| Crystal | System | Theory | Mean Born effective charge of Ge [e] | Mean Born effective charge of Hf [e] | Mean Born effective charge of Zr [e] | Mean Born effective charge of O [e] |
|---|---|---|---|---|---|---|
| polar orthorhombic Hf0.5Zr0.5O2 (space group 29) with a cation-site Ge fraction of 6.25% | (111) thin film under +2% biaxial strain, one quasirandom Hf15Zr15Ge2O64 supercell | r2SCAN+rVV10 | 4.43 | 5.25 | 5.30 | -2.61 |